DFT results

According to MACE-MPA-0+D3(BJ) (machine-learned potential), a neutral O interstitial in cristobalite-type BPO4 (I-4) (48-atom cell, from the pure elements) has an E_form of 2.30 eV.